Calculated properties

interstitial O near the interface of SiO2 on the polar faces of 4H-SiC, 2.0 Å into the amorphous SiO2 from interface 2, the C face, (000-1), of 4H-SiC against SiO2, bonded to 1 O + 1 Si at charge 0, bonded to 2 Si at charge -2
functional: HISS
remark: one site in one model; its rebonding leaves an atom further out short of a bond; its depth differs with its charge; the same calculation in HSE06 missed its lab check
0/-1 trap level above the valence band edge of 4H-SiC: 1.32 eV